MgAg5Ga6 (C2/m), (010)-oriented surface, 13.2 Å thick film; r2SCAN+D3(BJ)-ATM; mean density of states in a window of roughly ±0.2 eV centred on EF 0.341 states/eV per atom
MgCuP (P-62m), (10-10)-oriented surface, 5.4 Å thick film; r²SCAN (remark: doubtful); mean density of states in a window of roughly ±0.2 eV centred on EF 0.247 states/eV per atom
NbTi2SiC4 (P3m1), (11-20)-oriented surface, 4.9 Å thick film; HSE; mean density of states in a window of roughly ±0.2 eV centred on EF 0.173 states/eV per atom
Fe2NiTe2 (Ibam), 2D sheet, layer number N = 1; BEEF-vdW; mean density of states in a window of roughly ±0.2 eV centred on EF 0.941 states/eV per atom; spin polarisation of the electronic states near the Fermi level -25.08 %; maximum site-projected spin moment 2.681 μ_B
TaRh3 (P6_3/mmc), (0001)-oriented surface, 6.6 Å thick film; r2SCAN+SOC; mean density of states in a window of roughly ±0.2 eV centred on EF 1.065 states/eV per atom
IrPt3 (P4/nmm); r²SCAN; mean density of states in a window of roughly ±0.2 eV centred on EF 1.386 states/eV per atom
KFe2Se3 (Cmcm), (110) surface, 6.9 Å film; GGA-PBEsol; mean density of states in a window of roughly ±0.2 eV centred on EF 0.618 states/eV per atom; spin polarisation of the electronic states near the Fermi level -43.19 %; maximum site-projected spin moment 0.478 μ_B
HfTaSe (P4/nmm); rVV10; mean density of states in a window of roughly ±0.2 eV centred on EF 0.666 states/eV per atom; VRH shear modulus G 46.14 GPa; Hill-averaged Young's modulus 113.8 GPa; elastic constant C11 200.0 GPa; elastic constant C12 88.96 GPa; elastic constant C13 34.14 GPa